DFT results

- 6.25 cat.% Y + 6.25 cat.% Ga co-doped tetragonal Hf₀.₅Zr₀.₅O₂ (P42/nmc) with compensating O vacancies on 3.12% of O sites, stress-free, one quasi-random Hf14Zr14Y2Ga2O62 cell: r2SCAN+rVV10 (remark: not checked against measurements) shortest lattice parameter of the pseudocubic cell 5.076 Å, pseudocubic lattice parameter bpc, with apc ≤ bpc ≤ cpc 5.086 Å, longest cell edge in the pseudocubic setting 5.152 Å
- orthorhombic antipolar ZrO₂ (space group No. 61, Pbca) containing titanium on 12.5% of its cation sites, stress-free, one quasi-random Zr28Ti4O64 cell: r2SCAN+rVV10 (remark: not checked against measurements) shortest lattice parameter of the pseudocubic cell 4.989 Å, pseudocubic lattice parameter bpc, with apc ≤ bpc ≤ cpc 5.051 Å, longest cell edge in the pseudocubic setting 5.223 Å